Formula  Space group  Functional  Remark  ΔH_mix relative to Ga4BAs5 (R3m) and Al4BAs5 (R3m) [meV/atom]
AlGa3BAs5  R3m, No. 160  PBEsol+D3  doubtful: it includes the strain energy of another functional's geometry  7.522